According to DFT (PBEsol), Rb2SnCl2Br4 in No. 12 has a formation enthalpy of -1.43 eV per atom.
At the r2SCAN+D3(BJ) level, Bi2Sb2SeSTe4 in P2/m shows a formation enthalpy of -0.27 eV per atom.
At the LAK level, ordered CaHf0.5Zr0.5Sb0.5P1.5 in No. 6 (remark: doubtful: it includes the strain energy of another functional's geometry) shows a formation enthalpy of -1.19 eV per atom.
At the DFT (r2SCAN) level, Ga7NP3As3 in No. 160 shows a formation enthalpy of -0.37 eV per atom.
According to DFT (r2SCAN), Hf4O in Pm-3m has a formation enthalpy of -1.11 eV per atom.
According to BEEF-vdW, BaTaN2 in No. 166 has a formation enthalpy of -0.84 eV per atom.
At the DFT (PBEsol) level, In8P4As3Sb in P3m1 shows a formation enthalpy of -0.15 eV per atom.
According to TM, SiC3O8 in No. 5 has a formation enthalpy of -1.34 eV per atom.
At the DFT (PBEsol) level, ZrNi6Si4 in No. 187 shows a formation enthalpy of -0.75 eV per atom.
At the PET-OMat-S (machine-learned potential) level, TiRh4Zn2Ge in P4/mmm shows a formation enthalpy of -0.65 eV per atom.
At the DFT (PBEsol) level, CdY2PbO6 in No. 146 shows a formation enthalpy of -2.29 eV per atom.
At the MACE-MPA-0 (machine-learned potential) level, Li5CuO4 in No. 12 shows a formation enthalpy of -1.68 eV per atom.
At the hybrid DFT (HSE06) level, Pd2AuSn in No. 225 (remark: doubtful: it includes the strain energy of another functional's geometry) shows a formation enthalpy of -0.52 eV per atom.
At the DFT (r2SCAN) level, TiCuB in No. 164 shows a formation enthalpy of -0.46 eV per atom.
According to DFT (PBEsol), HfTiN2S in No. 107 has a formation enthalpy of -1.53 eV per atom.
At the PET-OMAD-S (machine-learned potential) level, CaMgGe in F-43m shows a formation enthalpy of -0.52 eV per atom.
According to DFT (r2SCAN), CoIrPt8 in P4/m has a formation enthalpy of -0.03 eV per atom.
At the r2SCAN+D3(BJ)-ATM level, Ga4BP5 in No. 160 shows a formation enthalpy of -0.36 eV per atom.
According to PET-OMat-S (machine-learned potential), Y2AlSi2 in Immm has a formation enthalpy of -0.74 eV per atom.
According to AM05, K4SiGeSb4 in I222 has a formation enthalpy of -0.28 eV per atom.
According to rSCAN, Mg2ScZrAu2Ag2 in No. 115 (remark: doubtful: it includes the strain energy of another functional's geometry) has a formation enthalpy of -0.48 eV per atom.
At the DFT (r2SCAN) level, Ti3WSSe7 in No. 6 (remark: doubtful: it includes the strain energy of another functional's geometry) shows a formation enthalpy of -1.02 eV per atom.
According to vdW-DF3-opt2, ordered In0.6Ga0.2Al0.2P in No. 160 has a formation enthalpy of -0.29 eV per atom.
According to hybrid DFT (HSE06), Na2BaP2 in No. 139 has a formation enthalpy of -0.69 eV per atom.
At the DFT (r2SCAN) level, Cs2NaRhCl6 in No. 225 shows a formation enthalpy of -1.72 eV per atom.
At the DFT (PBEsol) level, MgYNO in No. 123 shows a formation enthalpy of -2.19 eV per atom.
At the hybrid DFT (HSE06) level, CuAuAgIn in I-4m2 shows a formation enthalpy of -0.11 eV per atom.
According to BEEF-vdW, Ca2ZnO3 in No. 71 has a formation enthalpy of -2.39 eV per atom.
According to hybrid DFT (HSE06), boron monoselenide in No. 194 (remark: doubtful: it includes the strain energy of another functional's geometry) has a formation enthalpy of 1.13 eV per atom.
At the DFT (PBEsol) level, Hf2TiSi6 in C222 shows a formation enthalpy of -0.60 eV per atom.
At the DFT (LDA) level, ZrTa2NbB4 in No. 25 (remark: doubtful: it includes the strain energy of another functional's geometry) shows a formation enthalpy of -0.81 eV per atom.
At the hybrid DFT (HSE06) level, WNb3C3 in No. 160 shows a formation enthalpy of -0.51 eV per atom.